DFT results

tetragonal Cs<sub>2</sub>TeF<sub>4</sub>Cl<sub>2</sub> in I4/mmm / PBEsol / bulk elastic modulus: 12 GPa
orthorhombic TiSi<sub>2</sub>C<sub>3</sub> in Imm2 / PBEsol / bulk elastic modulus: 200 GPa
monoclinic ordered Mg<sub>0.25</sub>Cd<sub>0.75</sub>S<sub>0.5</sub>Te<sub>0.5</sub> in Cm / PET-MAD-S 1.6+D3(BJ) (machine-learned potential) / bulk elastic modulus: 48 GPa
monoclinic AuRb<sub>3</sub>KICl<sub>2</sub> in Pm / PBEsol / bulk elastic modulus: 14 GPa